Calculated properties

Task: estimate the rev-vdW-DF2 result for W2SeTe3 in P3m1, #156.
Answer: formation enthalpy -0.1 eV per atom